[HSE06] In₆Ga₆PN₉As₂ (P3m1), distant pair (remark: doubtful: it includes the strain energy of another functional's geometry): interaction energy of the pair (negative for attraction) = 0.385 eV